Calculated properties

[PBEsol] cubic AlFeRuZr [F4̄3m]: elastic constant C12 = 128.2 GPa, elastic constant C44 = 89.30 GPa, largest spin moment on one atom = 0.634 μB, Poisson's ratio (Hill average) = 0.295, longitudinal speed of sound in a polycrystal = 6.164 km/s, transverse speed of sound in a polycrystal = 3.322 km/s
[PBEsol] rhombohedral DyKTe₂ [R3̄m]: elastic constant C12 = 15.84 GPa, elastic constant C13 = 19.40 GPa, elastic constant C33 = 45.05 GPa, elastic constant C44 = 19.50 GPa, largest spin moment on one atom = 4.752 μB, Poisson's ratio (Hill average) = 0.268
[PBEsol] rhombohedral Co [R3̄m]: elastic constant C12 = 202.9 GPa, elastic constant C13 = 132.3 GPa, elastic constant C33 = 462.6 GPa, elastic constant C44 = 106.8 GPa, largest spin moment on one atom = 1.648 μB, Poisson's ratio (Hill average) = 0.300; vs experiment: Co (hexagonal, P63/mmc): Poisson's ratio 0.31; Co (phase not stated): ordered moment 1.71 μB (for Co, net of 3d and 4s parts, neutron diffraction)
[PBEsol] hexagonal CV [P6̄m2]: elastic constant C12 = 174.4 GPa, elastic constant C13 = 165.1 GPa, elastic constant C33 = 714.0 GPa, elastic constant C44 = 118.4 GPa, largest spin moment on one atom = 0.498 μB, Poisson's ratio (Hill average) = 0.282; vs experiment: CV (cubic, Fm-3m): Poisson's ratio 0.22
[r2SCAN] tetragonal FePd₃ [I4/mmm]: elastic constant C12 = 169.0 GPa, elastic constant C13 = 158.4 GPa, elastic constant C33 = 243.8 GPa, elastic constant C44 = 91.72 GPa, largest spin moment on one atom = 3.539 μB, orbital moment of the most magnetic element = 0.060 μB; vs experiment: FePd3 (Cu3Au type, Pm-3m): ordered moment 2.7 μB (for Fe)
[PBEsol] tetragonal CdU [P4/mmm]: elastic constant C12 = -11.72 GPa, elastic constant C13 = 58.11 GPa, elastic constant C33 = 181.9 GPa, elastic constant C44 = 79.04 GPa, largest spin moment on one atom = 1.267 μB, Poisson's ratio (Hill average) = 0.175
[r2SCAN] cubic CoIrMnSn [F4̄3m]: elastic constant C12 = 156.8 GPa, elastic constant C44 = 107.6 GPa, largest spin moment on one atom = 3.702 μB, Poisson's ratio (Hill average) = 0.327, longitudinal speed of sound in a polycrystal = 4.805 km/s, transverse speed of sound in a polycrystal = 2.434 km/s
[LDA] cubic Cr₃Si [Fm3̄m]: elastic constant C12 = 220.9 GPa, elastic constant C44 = 139.9 GPa, largest spin moment on one atom = 0.490 μB, Poisson's ratio (Hill average) = 0.335, longitudinal speed of sound in a polycrystal = 7.385 km/s, transverse speed of sound in a polycrystal = 3.680 km/s; vs experiment: Cr3Si (Pm-3n): Poisson's ratio 0.286
[optPBE-vdW] tetragonal Al₂Mn [P4/mmm], at the lattice parameters of MnGa₂: elastic constant C12 = -1.03 GPa, elastic constant C13 = 37.54 GPa, elastic constant C33 = 297.5 GPa, elastic constant C44 = 66.78 GPa, largest spin moment on one atom = 1.506 μB, Poisson's ratio (Hill average) = 0.205
[PBEsol] cubic Fe₂NbSi [Fm3̄m]: elastic constant C12 = 249.0 GPa, elastic constant C44 = 89.52 GPa, largest spin moment on one atom = 0.561 μB, Poisson's ratio (Hill average) = 0.427
[r2SCAN] trigonal Fe₂In [P3̄m1]: elastic constant C12 = 92.09 GPa, elastic constant C13 = 67.42 GPa, elastic constant C33 = 242.4 GPa, elastic constant C44 = 57.00 GPa, largest spin moment on one atom = 2.747 μB, Poisson's ratio (Hill average) = 0.315
[LDA] B2 FeRh, at the lattice parameters of RhGa: elastic constant C12 = 165.2 GPa, elastic constant C44 = 107.1 GPa, largest spin moment on one atom = 3.041 μB, Poisson's ratio (Hill average) = 0.332, longitudinal speed of sound in a polycrystal = 5.379 km/s, transverse speed of sound in a polycrystal = 2.699 km/s; vs experiment: unstrained FeRh (ordered, Pm-3m): ordered moment 3.1 μB (for Fe, ferromagnetic phase, approximate)
[PBEsol] cubic Ni₇V [Fm3̄m]: elastic constant C12 = 194.8 GPa, elastic constant C44 = 149.7 GPa, Poisson's ratio (Hill average) = 0.308, longitudinal speed of sound in a polycrystal = 6.409 km/s, transverse speed of sound in a polycrystal = 3.377 km/s, elastic Debye temperature = 512.3 K
[r2SCAN] hexagonal EuPt [P6₃/mmc]: elastic constant C12 = 52.73 GPa, elastic constant C13 = 57.70 GPa, elastic constant C33 = 147.5 GPa, elastic constant C44 = 30.04 GPa, largest spin moment on one atom = 6.810 μB, Poisson's ratio (Hill average) = 0.332
[LDA] cubic Au₃Cr [Pm3̄m]: elastic constant C12 = 165.7 GPa, elastic constant C44 = 37.26 GPa, largest spin moment on one atom = 3.740 μB, magnetocrystalline anisotropy (positive for an easy axis) = 0.000 meV/atom, magnetocrystalline anisotropy per volume (positive for an easy axis) = 0.000 MJ/m³, orbital moment of the most magnetic element = -0.018 μB
[PBEsol] tetragonal AlCoMn [I4mm]: elastic constant C12 = 83.06 GPa, elastic constant C13 = 143.9 GPa, elastic constant C33 = 208.6 GPa, elastic constant C44 = 139.6 GPa, largest spin moment on one atom = 2.030 μB, magnetocrystalline anisotropy (positive for an easy axis) = 0.145 meV/atom